Simulation summary

clean Si(100)-p(2×2) asymmetric-dimer surface after addition of 13.5 F/nm², one impact of a neutral 25 eV Ne atom, along the normal, aimed 0.1 Å from the highest Si atom, closest distance of the line 1.30 Å to F 0.8 Å above the top and 1.50 Å to F 0.6 Å above the top, with the slab at 0 K, depths taken from the host's highest atom, positive beneath, negative above / r²SCAN molecular dynamics (remark: one trajectory, not a mean) / instantaneous separation r between the projectile and its nearest neighbour at 0.8 fs 2.83 angstrom / instantaneous separation r between the projectile and its nearest neighbour at 5 fs 2.27 angstrom / instantaneous separation r between the projectile and its nearest neighbour at 9.3 fs 1.79 angstrom / instantaneous separation r between the projectile and its nearest neighbour at 14.1 fs 1.38 angstrom / instantaneous separation r between the projectile and its nearest neighbour at 17.6 fs 1.20 angstrom / instantaneous separation r between the projectile and its nearest neighbour at 24.9 fs 1.87 angstrom